[r2SCAN+D3(BJ)] WMo₂S₂Se₂Te₂ [P3m1], -3% (0001) biaxial strain: strain energy E_s = 28.88 meV/atom, ⟨σ_∥⟩ (tension positive) = -7.501 GPa
[r2SCAN+D3(BJ)] C₂H₆N₁₀S₂ [P1̄], +0.5% (001) biaxial strain: strain energy E_s = 0.071 meV/atom, ⟨σ_∥⟩ (tension positive) = 0.233 GPa
[MACE-MPA-0 (machine-learned potential)] RuCu₃Al₈ [C222], +3.6% (010) biaxial strain: strain energy E_s = 21.22 meV/atom, ⟨σ_∥⟩ (tension positive) = 5.742 GPa
[r2SCAN] In₂Si₂O₇ [C2/m], -3% (010) biaxial strain: strain energy E_s = 18.80 meV/atom, ⟨σ_∥⟩ (tension positive) = -8.062 GPa
[BLYP] CdBr₂, sheet, uniaxial strain ε_yy = +2%, y in-plane and ⊥ shortest lattice vector: strain energy E_s = 0.834 meV/atom, uniaxial stress as force per unit width (positive for tension) = 0.347 N/m
[rev-vdW-DF2] h-BN, -1.5% (0001) biaxial strain: strain energy E_s = 14.39 meV/atom, ⟨σ_∥⟩ (tension positive) = -17.50 GPa
[PET-OMat-S+D3(BJ) (machine-learned potential)] TlGaSSe [P63mc], +3.6% uniaxial strain along [11-20], other dimensions held: strain energy E_s = 6.523 meV/atom, axial stress under uniaxial loading (tensile positive) = 2.193 GPa
[r2SCAN] ReSTe [F4̄3m], uniaxial [110] strain of +1.5%: strain energy E_s = 1.825 meV/atom, axial stress under uniaxial loading (tensile positive) = 1.767 GPa
[SevenNet-0 (machine-learned potential)] ordered NbAs₀.₅P₀.₅ [Cm], uniaxial [001] strain of +1.5%: strain energy E_s = 1.823 meV/atom, axial stress under uniaxial loading (tensile positive) = 2.239 GPa
[rVV10] C₁₀H₄Cl₅NO₂S [P1̄], uniaxial ε_[001] = -3%, ε_⊥ = 0: strain energy E_s = 1.008 meV/atom, axial stress under uniaxial loading (tensile positive) = -0.747 GPa
[PBEsol] C49 ZrSi₂, uniaxial [100] strain of +0.75%: strain energy E_s = 0.575 meV/atom, axial stress under uniaxial loading (tensile positive) = 1.506 GPa
[PET-MAD-S 1.6+D3(BJ) (machine-learned potential)] ordered Hf₀.₅Ti₀.₅S₁.₅Se₀.₅ [Cm], +3.6% [001]/[010] shear strain: strain energy E_s = 4.403 meV/atom, shear stress = 1.871 GPa
[r2SCAN] ordered In₀.₈Al₀.₂P₀.₈Sb₀.₂ [R3m], uniaxial ε_[0001] = +1%, ε_⊥ = 0: strain energy E_s = 0.997 meV/atom, axial stress under uniaxial loading (tensile positive) = 1.244 GPa
[PET-OMat-S (machine-learned potential)] alpha-WB [I4₁/amd], +0.5% (110) biaxial strain: strain energy E_s = 1.082 meV/atom, ⟨σ_∥⟩ (tension positive) = 3.226 GPa
[PET-OMAD-S+D3(BJ) (machine-learned potential)] 3R-CuAlO₂, uniaxial [11̄00] strain of +1%: strain energy E_s = 0.842 meV/atom, axial stress under uniaxial loading (tensile positive) = 2.722 GPa
[PET-OMat-S (machine-learned potential)] Nb2MoIr3Co6 [Pmmm], +1.2% biaxial strain in the (001) plane: strain energy E_s = 4.226 meV/atom, ⟨σ_∥⟩ (tension positive) = 4.261 GPa